DFT results

Crystal & Space group & Case & Theory & Electron effective mass m* [m_e] \\
\hline
Mg5ZnO6 & P-6m2 & - & r²SCAN & 0.39 \\
wurtzite aluminum nitride & P63mc & at a pressure of 6 GPa & PBE+D3(BJ) & 0.32 \\